DFT results

Q: What does r²SCAN give for Mg1 Rh3 Zn2 (P4/mmm)?
A: The enthalpy of formation is -0.45 eV atom⁻¹.

Q: What does r2SCAN+rVV10 give for MoO3 (Pc)?
A: The enthalpy of formation is -2.08 eV atom⁻¹.
Measurements on MoO3 (Pnma) find a formation enthalpy of -755 kJ/mol (298 K).

Task: estimate the r²SCAN result for Pt7 Rh4 Ta1 (P-1).
Answer: enthalpy of formation -0.28 eV atom⁻¹

Q: What does r²SCAN give for Al1 Mo1 Pd6 (P4/mmm)?
A: The enthalpy of formation is -0.32 eV atom⁻¹.

Task: estimate the r²SCAN result for MgIn6Sn2 (P-3m1).
Answer: enthalpy of formation 0.04 eV atom⁻¹

Q: What does r²SCAN give for Er2CdGe2 (P4/mbm)?
A: The enthalpy of formation is -0.80 eV atom⁻¹.

Q: What does r²SCAN give for Au1 Pd2 Y2 (P4/mbm)?
A: The enthalpy of formation is -0.91 eV atom⁻¹.

Q: What does r2SCAN+rVV10 give for Ga2 I6 Na1 Tl3 (C2/m)?
A: The enthalpy of formation is -0.68 eV atom⁻¹.

Task: estimate the r²SCAN result for Al3 Bi3 Y10 (P-62m).
Answer: enthalpy of formation -0.64 eV atom⁻¹

Task: estimate the r²SCAN result for Ba1 Na2 Np2 O7 (I4/mmm).
Answer: enthalpy of formation -2.98 eV atom⁻¹

Q: What does r2SCAN+U give for PbMn2F8 (I-42m)?
A: The enthalpy of formation is -2.74 eV atom⁻¹.

Task: estimate the r²SCAN result for Ni3 Pd2 Pt3 (Pmmm).
Answer: enthalpy of formation -0.04 eV atom⁻¹

Task: estimate the r²SCAN result for Rb2CuCl4·2H2O (P42/mnm).
Answer: enthalpy of formation -1.36 eV atom⁻¹

Q: What does r²SCAN give for Ta2VRh (P4/mmm)?
A: The enthalpy of formation is -0.33 eV atom⁻¹.

Task: estimate the r²SCAN result for Zn2Ga3Al4 (C2/m).
Answer: enthalpy of formation 0.08 eV atom⁻¹

Q: What does r²SCAN give for Mn1 Nb2 Rh9 (P4/mmm)?
A: The enthalpy of formation is -0.46 eV atom⁻¹.

Task: estimate the r²SCAN result for LaCdAsO (P4/nmm).
Answer: enthalpy of formation -2.02 eV atom⁻¹

Q: What does r2SCAN+rVV10 give for UNpBr6 (C2/m)?
A: The enthalpy of formation is -1.76 eV atom⁻¹.

Q: What does r2SCAN+rVV10 give for As3 Bi2 Te1 Y6 (C2/m)?
A: The enthalpy of formation is -1.57 eV atom⁻¹.

Q: What does r2SCAN+U+rVV10 give for Co3 H4 O9 Si2 (P31m)?
A: The enthalpy of formation is -1.83 eV atom⁻¹.

Q: What does r2SCAN+rVV10 give for As1 Bi1 Ca2 (P4/mmm)?
A: The enthalpy of formation is -1.00 eV atom⁻¹.

Q: What does r²SCAN give for Ca2MgNi2 (Immm)?
A: The enthalpy of formation is -0.09 eV atom⁻¹.

Task: estimate the r2SCAN+rVV10 result for Ag1 Br6 Na2 Pm1 (R3).
Answer: enthalpy of formation -1.64 eV atom⁻¹

Q: What does r²SCAN give for C1 Ca2 Co2 Sn2 (C2/m)?
A: The enthalpy of formation is -0.28 eV atom⁻¹.

Q: What does r²SCAN give for CsRu(SO4)2 (C2/m)?
A: The enthalpy of formation is -1.50 eV atom⁻¹.

Task: estimate the r2SCAN+rVV10 result for Pt1 Ru1 Sb6 (C2/m).
Answer: enthalpy of formation -0.34 eV atom⁻¹

Task: estimate the r2SCAN+U result for Cl6 Ge1 U1 (R-3).
Answer: enthalpy of formation -1.59 eV atom⁻¹

Q: What does r²SCAN give for Ga4 Sn2 Sr1 (C2/c)?
A: The enthalpy of formation is -0.22 eV atom⁻¹.

Task: estimate the r²SCAN result for Hf1 Mn5 V4 (P4/mmm).
Answer: enthalpy of formation -0.18 eV atom⁻¹

Q: What does r²SCAN give for Cr4 Mo3 (I4/mmm)?
A: The enthalpy of formation is 0.15 eV atom⁻¹.

Q: What does r²SCAN give for Fe1 V11 (Immm)?
A: The enthalpy of formation is -0.03 eV atom⁻¹.

Q: What does r2SCAN+rVV10 give for Br6 Pu1 Rb1 Sc1 (P-31c)?
A: The enthalpy of formation is -1.92 eV atom⁻¹.